Computed values

Calculations on Mn3O14P4 (P1) with r2SCAN+U yield a pressure derivative of the band gap of 2.6 meV/GPa, a theoretical band gap volume deformation potential of -0.06 eV, a theoretical volume deformation potential of the minimum direct band gap of 0.12 eV, a volume scaling exponent of the magnetic moment of 0.01 and a bulk modulus of 22.2 GPa.